Computed values

| compound | space group | theory | ε_∞ (r2SCAN) |
|---|---|---|---|
| La4N2S3 | Pnnm | r²SCAN | 6.33 |
| TlSbSi₂S₆ | No. 15 | r²SCAN | 4.95 |